Computed values

* gas-phase reaction GaMe2(nBu) → GaHMe2 + C4H8, C4H8: 1-butene: CCSD(T)//PBE0-D3(BJ) (remark: not checked against measurements) reaction enthalpy at 298 K 106.2 kJ/mol
* gas-phase reaction Rh(C2H4)2Cp → Rh(C2H4)Cp + C2H4: RPBE//PBE0-D3(BJ) (remark: not checked against measurements) reaction enthalpy at 298 K 122.1 kJ/mol
* gas-phase reaction Al(CH3)3 + SiH3OSiOSiH3 → Al(Si(CH3)(OSiH3)2)(CH3)2, second reactant: a molecular model of a twofold Si, which is a silylene; surface modeled: silica: PW6B95-D3(BJ)//ωB97X-D3(BJ) (remark: not checked against measurements; the new group bends back onto the metal, which a surface may not allow) reaction enthalpy at 298 K -136.2 kJ/mol
* vapor-phase CH₃OH addition to MoOCl₄ producing Mo(CH₃O)(OH)Cl₄: PBE0-D3(BJ)//ωB97X-D3(BJ) (remark: not checked against measurements) reaction enthalpy at 298 K 4.3 kJ/mol
* gas-phase reaction Al(dmap)Cl2 → Al(dmap)Cl + Cl, dmap: 1-dimethylamino-2-propoxide: r2SCAN-D4//PBE0-D3(BJ) (remark: not checked against measurements) reaction enthalpy at 298 K 516.7 kJ/mol
* gas-phase reaction Ti(C5Me5)(OMe)3 + H2O → Ti(C5Me5)(OH)(OMe)2 + MeOH: r2SCAN-D4//PBE0-D3(BJ) (remark: not checked against measurements) reaction enthalpy at 298 K 10.7 kJ/mol
* abstraction SiH₂I₂(g) + SiH₃(g) → SiH₂I(g) + SiH₃I(g): PW6B95-D3(BJ)//ωB97X-D3(BJ) reaction enthalpy at 298 K -10.0 kJ/mol
* gas-phase reaction AlH2(EtCp) → AlH + cyclo[C(CH2CH3)CHCH2CHCH]: PBE0-D3(BJ) (remark: the same calculation in ωB97M-V missed its lab check) reaction enthalpy at 298 K 212.7 kJ/mol, reaction entropy at 298 K and 1 bar 138 J/(mol K)
* gas-phase reaction Ga(OEt)3 + H2O → Ga(OH)(OEt)2 + EtOH: PBE0-D3(BJ) (remark: not checked against measurements) reaction enthalpy at 298 K 0.4 kJ/mol, reaction entropy at 298 K and 1 bar 34 J/(mol K)
* the gas-phase reaction Ir(EtCp)(cod) + H2 → IrH(cod) + EtCpH, cod: 1,5-cyclooctadiene: ωB97M(2)//PBE0-D3(BJ) (remark: not checked against measurements) reaction enthalpy at 298 K 272.8 kJ/mol
* gas-phase reaction NH3 + Si(OH)3(Si(OH)3) → SiH(OH)3 + Si(OH)3(NH2), second reactant: a molecular model of an oxygen vacancy, which is an Si-Si bond; surface modeled: silica: ωB97M-V//ωB97X-D3(BJ) (remark: not checked against measurements) reaction enthalpy at 298 K -95.9 kJ/mol, Gibbs energy of reaction at 100 °C and 1 bar -109.6 kJ/mol, Gibbs energy of reaction at 200 °C and 1 bar -114.1 kJ/mol, Gibbs energy of reaction at 300 °C and 1 bar -118.6 kJ/mol, Gibbs energy of reaction at 400 °C and 1 bar -123.3 kJ/mol
* oxidative addition reaction Ir(CH₂CHCH₂)(CO)₃ + H₂O → IrH(CH₂CHCH₂)(OH)(CO)₃ in the gas phase: ωB97M-V//ωB97X-D3(BJ) (remark: this method missed its lab check on transition metals' reaction enthalpies) reaction enthalpy at 298 K 89.8 kJ/mol, Gibbs energy of reaction at 100 °C and 1 bar 141.4 kJ/mol, Gibbs energy of reaction at 200 °C and 1 bar 155.4 kJ/mol, Gibbs energy of reaction at 300 °C and 1 bar 169.2 kJ/mol, Gibbs energy of reaction at 400 °C and 1 bar 182.9 kJ/mol